formula	case	method	remark	QTAIM charge of the reacting C atom at the transition state [e]	QTAIM charge of the reacting H atom at the transition state [e]
clean Ru(0001) surface	reaction HfCp(NMe2)3 → C11H22HfN3* + H* (by C-H scission; HfCp(NMe2)3 = (cyclopentadienyl)tris(dimethylamido)hafnium) at a full inhibitor layer of benzenethiol (bound by PhSH → C6H5S* + ½ H2; 1.9 per nm²), slab cell with a surface area of 1.57 nm²	r2SCAN+rVV10	the inhibitors move aside, over an unknown barrier	-0.27	-0.01
clean W(110) surface	reaction Hf(MeCp)2Me(OMe) → C14H19HfO* + H* (by C-H scission; Hf(MeCp)2Me(OMe) = methoxo(methyl)bis(methylcyclopentadienyl)hafnium) at a full inhibitor layer of aniline (bound by aniline → C6H6N* + ½ H2; 2.7 per nm²), slab cell with a surface area of 1.48 nm²	r2SCAN+rVV10	-	0.43	-0.16